Simulation summary

compound & space group & case & theory & remark & substitution energy E_sub [eV] \\
\hline
monoclinic AlIn5P3Sb3 & Cm & Sn substituting for Sb (next to 4 In), 1 in every 9 substituted & r2SCAN meta-GGA & doubtful & 0.94 \\
monoclinic tantalum palladium selenide Ta2PdSe6 & C2/m & Bi substituting for Se (site 2 of 3), 1 in every 18 substituted & DFT-LDA & doubtful: it includes the strain energy of another functional's geometry & 1.76 \\
YInO3 & P63cm & W substituting for In, 1 in 6 & r2SCAN+D3(BJ)-ATM & - & 1.15 \\
cubic MnTiF6 (manganese hexafluorotitanate) & Fm-3m & O substituting for F, 1 in every 24 substituted & HSE06 hybrid DFT & - & 2.51 \\
monoclinic Nb2Ta6CN3 & P2/m & Sb substituting for Nb, 1 in every 4 substituted & r2SCAN+SOC & doubtful: it includes the strain energy of another functional's geometry & 4.12 \\
tetragonal gold nickel telluride AuNi5Te8 & I-4m2 & Zn substituting for Ni (4-fold site), 1 in every 10 substituted & HSE06 hybrid DFT & - & -0.11 \\
rhombohedral Cs3TeO3F3 & R3 & Cl substituting for O, 1 in every 9 substituted & HSE06 hybrid DFT & - & 0.75 \\
delafossite CuAlO2 & R-3m & Ag substituting for Al, 1 in 16 & HSE06 hybrid DFT & - & 9.71 \\
orthorhombic Ti-Co-Sn compound TiCoSn & Pnma & Cd substituting for Sn, 1 in every 8 substituted & r2SCAN+rVV10 & doubtful: it includes the strain energy of another functional's geometry & 1.44 \\
monoclinic Ta-W-Mo compound Ta3W3Mo & Cm & Nb substituting for W (site 1 of 3), 1 in every 12 substituted & PET-MAD-S 1.6 (machine-learned potential) & - & 0.00 \\
trigonal ordered InP0.625As0.375 & P3m1 & Si substituting for P (site 5 of 5), 1 in every 15 substituted & BLYP+D3(BJ) & doubtful: it includes the strain energy of another functional's geometry & 1.59 \\
Al7P3As4 & P1 & Sb substituting for As (site 4 of 4), 1 in 8 & r2SCAN meta-GGA & - & 1.09 \\